We ran ωB97X-D3(BJ) on gaseous RhH(CO)3⁺ (doublet, cation of: tricarbonylhydridorhodium) and found that its largest C–Rh–H bond angle is 180 degrees.